Formula & Symmetry & Case & Functional & Result \\
\hline
triclinic C10H17NO & P-1 & - & r²SCAN+rVV10 & electric field gradient (EFG) Vzz at oxygen nuclei 20.3 ×10²¹ V/m²; quadrupole asymmetry parameter for oxygen 0.69; magnitude of CQ(O) 12.6 MHz; O NQR frequency ν_NQR (highest line) 3.49 MHz; electric field gradient (EFG) Vzz at nitrogen nuclei -10.1 ×10²¹ V/m²; quadrupole asymmetry parameter for nitrogen 0.87 \\
KSnAsTe3 & P21/m & 119Sn Mössbauer spectrum & r²SCAN+rVV10 & δIS (Sn, rel. to CaSnO3 or SnO2) 2.76 mm/s; Sn quadrupole splitting 0.77 mm/s; electric field gradient (EFG) Vzz at tin nuclei -9.19 ×10²¹ V/m²; quadrupole asymmetry parameter for tin 0.25 \\
rhombohedral MnNi6Pt12 & R-3 & - & r²SCAN & N(EF) 0.93 per eV per atom \\
orthorhombic Co5NiPt6 & Immm & - & r²SCAN & shortest Co–Pt bond length 2.63 angstrom; shortest Ni–Pt bond length 2.64 angstrom \\
cubic AsAuSb & P2_13 & - & r²SCAN & R(450 nm) 59 %; R(550 nm) 60 %; R(633 nm) 60 %; R(650 nm) 59 % \\
cubic Ba2NbNiO6 & Fm-3m & - & r²SCAN+U & enthalpy of formation -2.69 eV/atom \\
monoclinic CaH2O12P4 & P2_1/c & - & r²SCAN & mean Bader effective charge QB of Ca 1.70 e; mean Bader effective charge QB of H 0.68 e; mean Bader effective charge QB of P 3.88 e; mean Bader effective charge QB of O -1.55 e \\
K2AuH3 & C2/c & - & r²SCAN & energy above hull (E_hull) 36 meV/atom; E_coh 2.29 eV/atom; ρ 3.86 g/cc; DFT+SOC formation energy -0.268 eV/atom \\